crystal; symmetry; method; result
Mg5PdAu2In2; P4/mbm; r2SCAN; "N_4d(EF) of Pd in states/(eV·Pd atom) 0.099; N_5d(EF) of Au in states/(eV·Au atom) 0.042; N_5s(EF) of In in states/(eV·In atom) 0.078; N_5p(EF) of In in states/(eV·In atom) 0.48"
LaSc2Au3; P4/mmm; r2SCAN; "N_5d(EF) of La in states/(eV·La atom) 1.20; N_4f(EF) of La in states/(eV·La atom) 0.12; N_3d(EF) of Sc in states/(eV·Sc atom) 0.71; N_5d(EF) of Au in states/(eV·Au atom) 0.086"
MnNiPtAl; No. 119; r2SCAN; "N_3d(EF) of Mn in states/(eV·Mn atom) 0.23; N_3d(EF) of Ni in states/(eV·Ni atom) 0.30; N_5d(EF) of Pt in states/(eV·Pt atom) 0.17; N_3p(EF) of Al in states/(eV·Al atom) 0.29"
Sr2Ir3Al9; No. 15; r2SCAN; "N_4d(EF) of Sr in states/(eV·Sr atom) 0.49; N_5d(EF) of Ir in states/(eV·Ir atom) 0.31; N_3p(EF) of Al in states/(eV·Al atom) 0.27"
Ca2MnPd9; No. 123; r2SCAN; "N_3d(EF) of Ca in states/(eV·Ca atom) 0.16; N_3d(EF) of Mn in states/(eV·Mn atom) 0.24; N_4d(EF) of Pd in states/(eV·Pd atom) 0.76"
Y2Rh5AgGe2; P4/mbm; r2SCAN; "N_4d(EF) of Y in states/(eV·Y atom) 0.30; N_4d(EF) of Rh in states/(eV·Rh atom) 0.43; N_4d(EF) of Ag in states/(eV·Ag atom) 0.045; N_4s(EF) of Ge in states/(eV·Ge atom) 0.030; N_4p(EF) of Ge in states/(eV·Ge atom) 0.23"
Ag3Ga3Sn; P63/mmc; r2SCAN; "N_4d(EF) of Ag in states/(eV·Ag atom) 0.063; N_4s(EF) of Ga in states/(eV·Ga atom) 0.10; N_4p(EF) of Ga in states/(eV·Ga atom) 0.45; N_5s(EF) of Sn in states/(eV·Sn atom) 0.11; N_5p(EF) of Sn in states/(eV·Sn atom) 0.61"
Ho10Mn13C18; I-43m; r2SCAN; "N_5d(EF) of Ho in states/(eV·Ho atom) 0.074; N_3d(EF) of Mn in states/(eV·Mn atom) 0.21; N_2p(EF) of C in states/(eV·C atom) 0.047"
La2Ag3InGa4; P-4m2; r2SCAN; N_4p(EF) of Ga in states/(eV·Ga atom) 0.34
Cs3Tl2I2Br5; No. 139; r2SCAN+rVV10; "N_6s(EF) of Tl in states/(eV·Tl atom) 0.46; N_6p(EF) of Tl in states/(eV·Tl atom) 0.059; N_5p(EF) of I in states/(eV·I atom) 0.23; N_4p(EF) of Br in states/(eV·Br atom) 0.20"
Sc4Cr2In3C3; C2/c; r2SCAN; "N_3d(EF) of Sc in states/(eV·Sc atom) 0.23; N_3d(EF) of Cr in states/(eV·Cr atom) 0.63; N_5s(EF) of In in states/(eV·In atom) 0.063; N_5p(EF) of In in states/(eV·In atom) 0.29; N_2p(EF) of C in states/(eV·C atom) 0.14"
Ta2Ni2Pt; No. 127; r2SCAN; "N_5d(EF) of Ta in states/(eV·Ta atom) 0.70; N_3d(EF) of Ni in states/(eV·Ni atom) 0.36; N_5d(EF) of Pt in states/(eV·Pt atom) 0.22"
Zr2Rh; No. 139; r2SCAN; "N_4d(EF) of Zr in states/(eV·Zr atom) 0.62; N_4d(EF) of Rh in states/(eV·Rh atom) 0.59"
MgPd2Cu; I4/mmm; r2SCAN; "N_4d(EF) of Pd in states/(eV·Pd atom) 0.10; N_3d(EF) of Cu in states/(eV·Cu atom) 0.14"
Ba5Sr2Au2; No. 164; r2SCAN; "N_5d(EF) of Ba in states/(eV·Ba atom) 1.12; N_4d(EF) of Sr in states/(eV·Sr atom) 0.65; N_5d(EF) of Au in states/(eV·Au atom) 0.019"
Sr2Cu6Sb5; No. 139; r2SCAN; "N_4d(EF) of Sr in states/(eV·Sr atom) 0.18; N_3d(EF) of Cu in states/(eV·Cu atom) 0.095; N_5s(EF) of Sb in states/(eV·Sb atom) 0.025; N_5p(EF) of Sb in states/(eV·Sb atom) 0.32"
Sc4CoGa3; No. 123; r2SCAN; "N_3d(EF) of Sc in states/(eV·Sc atom) 0.44; N_3d(EF) of Co in states/(eV·Co atom) 0.11; N_4s(EF) of Ga in states/(eV·Ga atom) 0.028; N_4p(EF) of Ga in states/(eV·Ga atom) 0.15"
TiMnRh6; No. 123; r2SCAN; "N_3d(EF) of Ti in states/(eV·Ti atom) 0.59; N_3d(EF) of Mn in states/(eV·Mn atom) 0.44; N_4d(EF) of Rh in states/(eV·Rh atom) 0.82"
CsZnAmTe3; No. 63; r2SCAN+rVV10; "N_3d(EF) of Zn in states/(eV·Zn atom) 0.006; N_6d(EF) of Am in states/(eV·Am atom) 0.071; N_5f(EF) of Am in states/(eV·Am atom) 1.51; N_5s(EF) of Te in states/(eV·Te atom) 0.003; N_5p(EF) of Te in states/(eV·Te atom) 0.27"
Sr2RhPt3Ge4; No. 115; r2SCAN; "N_4d(EF) of Sr in states/(eV·Sr atom) 0.38; N_4d(EF) of Rh in states/(eV·Rh atom) 0.78; N_5d(EF) of Pt in states/(eV·Pt atom) 0.30; N_4s(EF) of Ge in states/(eV·Ge atom) 0.042; N_4p(EF) of Ge in states/(eV·Ge atom) 0.39"
SrAu6Ga; No. 166; r2SCAN; "N_4d(EF) of Sr in states/(eV·Sr atom) 0.18; N_5d(EF) of Au in states/(eV·Au atom) 0.049; N_4s(EF) of Ga in states/(eV·Ga atom) 0.070; N_4p(EF) of Ga in states/(eV·Ga atom) 0.30"
Sc11Ir4Sn9; Cmmm; r2SCAN; "N_3d(EF) of Sc in states/(eV·Sc atom) 0.50; N_5d(EF) of Ir in states/(eV·Ir atom) 0.34; N_5s(EF) of Sn in states/(eV·Sn atom) 0.045; N_5p(EF) of Sn in states/(eV·Sn atom) 0.26"
Y6ZnSe3S2; No. 12; r2SCAN; "N_4d(EF) of Y in states/(eV·Y atom) 0.51; N_3d(EF) of Zn in states/(eV·Zn atom) 0.019; N_4p(EF) of Se in states/(eV·Se atom) 0.080; N_3p(EF) of S in states/(eV·S atom) 0.046"
BaPt2Zn2; I4/mmm; r2SCAN; "N_5d(EF) of Ba in states/(eV·Ba atom) 0.37; N_5d(EF) of Pt in states/(eV·Pt atom) 0.24; N_3d(EF) of Zn in states/(eV·Zn atom) 0.007"
MgRuSi; No. 62; r2SCAN; "N_4d(EF) of Ru in states/(eV·Ru atom) 0.58; N_3p(EF) of Si in states/(eV·Si atom) 0.27"
CeAm5N6; No. 12; r2SCAN; "N_5d(EF) of Ce in states/(eV·Ce atom) 0.17; N_4f(EF) of Ce in states/(eV·Ce atom) 0.60; N_6d(EF) of Am in states/(eV·Am atom) 0.14; N_5f(EF) of Am in states/(eV·Am atom) 1.22; N_2p(EF) of N in states/(eV·N atom) 0.10"
Ni2Pd4As3; No. 38; r2SCAN; "N_3d(EF) of Ni in states/(eV·Ni atom) 0.76; N_4d(EF) of Pd in states/(eV·Pd atom) 0.41; N_4s(EF) of As in states/(eV·As atom) 0.13; N_4p(EF) of As in states/(eV·As atom) 0.50"
Ti3Nb2Ga2; R-3m; r2SCAN; "N_3d(EF) of Ti in states/(eV·Ti atom) 1.48; N_4d(EF) of Nb in states/(eV·Nb atom) 0.88; N_4s(EF) of Ga in states/(eV·Ga atom) 0.028; N_4p(EF) of Ga in states/(eV·Ga atom) 0.30"
BaRh5Sb2; No. 71; r2SCAN; "N_5d(EF) of Ba in states/(eV·Ba atom) 0.28; N_4d(EF) of Rh in states/(eV·Rh atom) 0.72; N_5s(EF) of Sb in states/(eV·Sb atom) 0.046; N_5p(EF) of Sb in states/(eV·Sb atom) 0.25"
BiCu2F8; I222; r2SCAN+U; "N_6s(EF) of Bi in states/(eV·Bi atom) 0.35; N_6p(EF) of Bi in states/(eV·Bi atom) 0.001; N_3d(EF) of Cu in states/(eV·Cu atom) 0.044; N_2p(EF) of F in states/(eV·F atom) 0.096"
Ca5Au12Al2; C2/m; r2SCAN; "N_3d(EF) of Ca in states/(eV·Ca atom) 0.33; N_5d(EF) of Au in states/(eV·Au atom) 0.066; N_3p(EF) of Al in states/(eV·Al atom) 0.41"
Sr2Ni3RhAs4; P-4m2; r2SCAN; "N_4d(EF) of Sr in states/(eV·Sr atom) 0.33; N_3d(EF) of Ni in states/(eV·Ni atom) 0.62; N_4d(EF) of Rh in states/(eV·Rh atom) 0.91; N_4s(EF) of As in states/(eV·As atom) 0.052; N_4p(EF) of As in states/(eV·As atom) 0.42"